DFT results

PBEsol+SOC gives RuCo2CuAl4 [No. 139] a density of electronic states g(E) within roughly 0.2 eV on either side of the Fermi level of 0.386 states/eV per atom.
r2SCAN predicts that the (1 0 0) surface plane of LaAuZn2In [No. 119] (thickness t = 6.5 Å) (remark: doubtful) has a density of electronic states g(E) within roughly 0.2 eV on either side of the Fermi level of 0.750 states/eV per atom.
PBEsol gives the (100) surface of LaAuInGa2 [Imm2] (8.7 Å film) a density of electronic states g(E) within roughly 0.2 eV on either side of the Fermi level of 0.640 states/eV per atom.
r2SCAN gives the (1 0 0) surface plane of MnFe7 [No. 65] (thickness t = 5.6 Å) a density of electronic states g(E) within roughly 0.2 eV on either side of the Fermi level of 0.726 states/eV per atom, a spin polarisation near the Fermi level of -63.06 % and a highest spin moment of any atom of 4.210 μ_B.
r2SCAN gives the (11-20) surface plane of Ni2CuAl2 [No. 160] (thickness t = 9.3 Å) a density of electronic states g(E) within roughly 0.2 eV on either side of the Fermi level of 0.558 states/eV per atom.
HISS gives the (0 0 1) surface plane of HfPdAu2 [No. 59] (thickness t = 20.0 Å) a density of electronic states g(E) within roughly 0.2 eV on either side of the Fermi level of 0.337 states/eV per atom.
rVV10 gives a 2D slab of HfTiV2Se8 [No. 12] (2L) a density of electronic states g(E) within roughly 0.2 eV on either side of the Fermi level of 0.460 states/eV per atom, a spin polarisation near the Fermi level of 73.82 % and a highest spin moment of any atom of 1.202 μ_B.
r2SCAN+rVV10 gives the (10-10) surface plane of MnCuGa [No. 189] (thickness t = 14.1 Å) a density of electronic states g(E) within roughly 0.2 eV on either side of the Fermi level of 0.447 states/eV per atom, a spin polarisation near the Fermi level of -33.29 % and a highest spin moment of any atom of 4.081 μ_B.
PBEsol gives the (11-20) surface plane of Hf2PSe [No. 160] (thickness t = 3.6 Å) (remark: doubtful) a density of electronic states g(E) within roughly 0.2 eV on either side of the Fermi level of 0.494 states/eV per atom.
vdW-DF-cx gives a 2D slab of IrNi3Se8 [No. 164] (3L) a density of electronic states g(E) within roughly 0.2 eV on either side of the Fermi level of 0.420 states/eV per atom.
PBEsol predicts that the (1 0 0) surface plane of CaRhPtGa2 [No. 129] (thickness t = 6.4 Å) (remark: doubtful) has a density of electronic states g(E) within roughly 0.2 eV on either side of the Fermi level of 0.366 states/eV per atom.
HSE06 predicts that the (100) surface of Hf2MoZn2 [Cmmm] (5.4 Å film) has a density of electronic states g(E) within roughly 0.2 eV on either side of the Fermi level of 0.652 states/eV per atom.
vdW-DF-cx gives the (010) surface of AgCu6 [Immm] (8.7 Å film) a density of electronic states g(E) within roughly 0.2 eV on either side of the Fermi level of 0.279 states/eV per atom.
EV93 gives PtTeSe4 [No. 12] a density of electronic states g(E) within roughly 0.2 eV on either side of the Fermi level of 0.353 states/eV per atom.
HSE06 predicts that La3IrNi2Zn3 [P-62m] has a density of electronic states g(E) within roughly 0.2 eV on either side of the Fermi level of 0.513 states/eV per atom.
LDA predicts that TiRu3Al2 [No. 123] has a density of electronic states g(E) within roughly 0.2 eV on either side of the Fermi level of 0.666 states/eV per atom.